Simulation summary

Q: What does r2SCAN+rVV10 give for MoSe4 in P1?
A: The net magnetic moment μ is 0.0 Bohr magnetons per atom.